At the r²SCAN+U+rVV10 level, triclinic Mo2NCl7 [No. 2] shows a conduction-band effective mass of 7.10 m_e. According to DFT-r2SCAN, CdAlIO6 [P-31c] has a conduction-band effective mass of 0.39 m_e. At the r²SCAN+U+rVV10 level, Cs2InCrCl6 [Fm-3m] shows a conduction-band effective mass of 3.00 m_e. According to DFT-r2SCAN, Co2Sn3S3 [R-3] has a conduction-band effective mass of 1.80 m_e. According to r²SCAN+rVV10, monoclinic C10H20I2N2O2Si2 [No. 14] has a conduction-band effective mass of 19.00 m_e. According to r²SCAN+rVV10, PtO2(O2) [C2/m] has a conduction-band effective mass of 2.90 m_e. At the r²SCAN+rVV10 level, rhombohedral AgBaSeI [No. 166] shows a conduction-band effective mass of 0.38 m_e. At the r²SCAN+rVV10 level, NaSnBrCl2 [P21/m] shows a conduction-band effective mass of 0.62 m_e. According to r²SCAN+U, orthorhombic NiMgO3 [No. 62] has a conduction-band effective mass of 1.00 m_e. According to DFT-r2SCAN, Sb5O6(PO4) [P212121] has a conduction-band effective mass of 2.60 m_e. At the r²SCAN+rVV10 level, monoclinic PaPdBr6 [No. 12] shows a conduction-band effective mass of 1.60 m_e. At the r²SCAN+U level, CaFeInO4 [Cmcm] shows a conduction-band effective mass of 0.50 m_e. According to r²SCAN+rVV10, orthorhombic BaAgCmTe3 [No. 63] has a conduction-band effective mass of 0.68 m_e. According to r²SCAN+rVV10, triclinic C16H26O2S2 [No. 2] has a conduction-band effective mass of 3.00 m_e. At the DFT-r2SCAN level, tetragonal BeLiP [No. 129] shows a conduction-band effective mass of 0.34 m_e. At the DFT-r2SCAN level, monoclinic RbCO2F [No. 11] shows a conduction-band effective mass of 0.64 m_e. At the r²SCAN+rVV10 level, orthorhombic Ba3SiSe5 [No. 62] shows a conduction-band effective mass of 0.89 m_e. According to r²SCAN+U, rhombohedral WMnCa2O6 [No. 146] has a conduction-band effective mass of 6.10 m_e. At the r²SCAN+rVV10 level, CsNaHgSe2 [Cmme] shows a conduction-band effective mass of 0.39 m_e. According to r²SCAN+rVV10, C12H16CoN2O8 [Imm2] has a conduction-band effective mass of 10.00 m_e. According to DFT-r2SCAN, MgV4S8 [P-1] has a conduction-band effective mass of 5.00 m_e. At the r²SCAN+rVV10 level, monoclinic C7H8ClN3O4 [No. 9] shows a conduction-band effective mass of 4.80 m_e. According to DFT-r2SCAN, tetragonal K2SbF6 [No. 136] has a conduction-band effective mass of 5.20 m_e. According to r²SCAN+rVV10, CdHCl3 [P21/m] has a conduction-band effective mass of 0.44 m_e.